Within r2SCAN, zircon-type LuAsO$_4$ (T = 600 K) is found to have a median mean free path of heat-carrying phonons of 23 nm, a median speed of heat-carrying phonons of 3.1 km/s and a median relaxation time τ of the heat carriers of 7.2 ps.
RbYS$_4$ in P4/nbm (T = 600 K) was studied in r2SCAN, where its median mean free path of heat-carrying phonons equals 6.6 nm, its median speed of heat-carrying phonons equals 2.5 km/s and its median relaxation time τ of the heat carriers equals 2.8 ps.
ZnGaAlTe4 in I-4 (at 600 K) was studied in r2SCAN+rVV10, where its median mean free path of heat-carrying phonons equals 46 nm, its median speed of heat-carrying phonons equals 1.8 km/s and its median relaxation time τ of the heat carriers equals 22 ps.
CaMg$_3$O$_4$ in Pmmm (T = 300 K) was studied in r2SCAN, where its median mean free path of heat-carrying phonons equals 32 nm, its median speed of heat-carrying phonons equals 5.3 km/s and its median relaxation time τ of the heat carriers equals 4.9 ps.
Within r2SCAN, CaCuMg$_{30}$O$_{32}$ in P4/mmm (T = 600 K) is found to have a median mean free path of heat-carrying phonons of 100 nm, a median speed of heat-carrying phonons of 6.1 km/s and a median relaxation time τ of the heat carriers of 18 ps.
Ag2CuFeO4 in P2/m (at 600 K) was studied in r2SCAN+U, where its median mean free path of heat-carrying phonons equals 19 nm, its median speed of heat-carrying phonons equals 3.7 km/s and its median relaxation time τ of the heat carriers equals 6.7 ps.
Ba$_3$Ge$_6$O$_9$N$_4$ in P3 (T = 600 K) was studied in r2SCAN, where its median mean free path of heat-carrying phonons equals 12 nm, its median speed of heat-carrying phonons equals 2.4 km/s and its median relaxation time τ of the heat carriers equals 3.9 ps.
LaZrSbO6 in P312 (at 600 K) was studied in r2SCAN, where its median mean free path of heat-carrying phonons equals 9.5 nm, its median speed of heat-carrying phonons equals 2.6 km/s and its median relaxation time τ of the heat carriers equals 3.6 ps.
Li10Zn4O9 in P42/nmc (at 300 K) was studied in r2SCAN, where its median mean free path of heat-carrying phonons equals 42 nm, its median speed of heat-carrying phonons equals 3.3 km/s and its median relaxation time τ of the heat carriers equals 13 ps.
Within r2SCAN+U, VO$_2$ in C2/m (T = 600 K) is found to have a median mean free path of heat-carrying phonons of 16 nm, a median speed of heat-carrying phonons of 3.9 km/s and a median relaxation time τ of the heat carriers of 3.3 ps.
Within r2SCAN+rVV10, Mg$_3$Al$_2$Se$_6$ in R3 (T = 600 K) is found to have a median mean free path of heat-carrying phonons of 34 nm, a median speed of heat-carrying phonons of 2.0 km/s and a median relaxation time τ of the heat carriers of 16 ps.
ZnFeRhO$_4$ in Imma (T = 300 K) was studied in r2SCAN+U, where its median mean free path of heat-carrying phonons equals 170 nm, its median speed of heat-carrying phonons equals 3.1 km/s and its median relaxation time τ of the heat carriers equals 45 ps.
Within r2SCAN+U, TaVO$_4$ in I4$_1$md (T = 600 K) is found to have a median mean free path of heat-carrying phonons of 20 nm, a median speed of heat-carrying phonons of 3.2 km/s and a median relaxation time τ of the heat carriers of 5.6 ps.
Within r2SCAN, TaRh$_2$ in Pnma (T = 300 K) is found to have a median mean free path of heat-carrying phonons of 9.7 nm, a median speed of heat-carrying phonons of 1.9 km/s and a median relaxation time τ of the heat carriers of 5.1 ps.
rock-salt SrTe in Fm$\bar{3}$m (T = 300 K) was studied in r2SCAN+rVV10, where its median mean free path of heat-carrying phonons equals 34 nm, its median speed of heat-carrying phonons equals 1.9 km/s and its median relaxation time τ of the heat carriers equals 16 ps.
Within r2SCAN, filled skutterudite ThFe$_4$P$_{12}$ (T = 300 K) is found to have a median mean free path of heat-carrying phonons of 37 nm, a median speed of heat-carrying phonons of 3.3 km/s and a median relaxation time τ of the heat carriers of 12 ps.
Zn$_4$BeS$_5$ in I$\bar{4}$m2 (T = 600 K) was studied in r2SCAN, where its median mean free path of heat-carrying phonons equals 96 nm, its median speed of heat-carrying phonons equals 3.0 km/s and its median relaxation time τ of the heat carriers equals 26 ps.
BaCaCdSb$_2$ in Cmc2$_1$ (T = 600 K) was studied in r2SCAN+rVV10, where its median mean free path of heat-carrying phonons equals 12 nm, its median speed of heat-carrying phonons equals 1.7 km/s and its median relaxation time τ of the heat carriers equals 6.0 ps.
Within r2SCAN+rVV10, Ca$_8$Bi$_3$Sb$_3$ in C2 (T = 300 K) is found to have a median mean free path of heat-carrying phonons of 21 nm, a median speed of heat-carrying phonons of 1.8 km/s and a median relaxation time τ of the heat carriers of 9.5 ps.
GaAlN2 in P3m1 (at 300 K) was studied in r2SCAN, where its median mean free path of heat-carrying phonons equals 530 nm, its median speed of heat-carrying phonons equals 4.7 km/s and its median relaxation time τ of the heat carriers equals 95 ps.
Hf$_3$N$_4$ in C2/m (T = 300 K) was studied in r2SCAN, where its median mean free path of heat-carrying phonons equals 34 nm, its median speed of heat-carrying phonons equals 2.9 km/s and its median relaxation time τ of the heat carriers equals 13 ps.
Within r2SCAN+rVV10, HfTe$_3$ in P2$_1$/m (T = 600 K) is found to have a median mean free path of heat-carrying phonons of 15 nm, a median speed of heat-carrying phonons of 1.7 km/s and a median relaxation time τ of the heat carriers of 7.9 ps.
Nb$_2$Ir$_2$InSb in I$\bar{4}$2d (T = 300 K) was studied in r2SCAN, where its median mean free path of heat-carrying phonons equals 83 nm, its median speed of heat-carrying phonons equals 2.5 km/s and its median relaxation time τ of the heat carriers equals 27 ps.
beta-Li$_3$AsO$_4$ (T = 300 K) was studied in r2SCAN, where its median mean free path of heat-carrying phonons equals 48 nm, its median speed of heat-carrying phonons equals 3.3 km/s and its median relaxation time τ of the heat carriers equals 14 ps.